r²SCAN+rVV10 gives the reaction [C2H5S]* + Ru(tmm)(CO)3 → [C2H5S]Ru(tmm)(CO)2* + CO (Ru(tmm)(CO)3 = tricarbonyl(trimethylenemethane)ruthenium) at a full inhibitor layer of diethyl sulfide (bound by Et2S → C2H5S* + C2H5*; 2.5 per nm²) on Ru (0001), bare (1.57 nm² periodic slab model) (remark: an unconfirmed saddle) an interatomic distance between the reacting ruthenium and sulfur atoms at the transition state of 3.14 Å and an interatomic distance between the reacting ruthenium and carbon atoms at the transition state of 2.50 Å.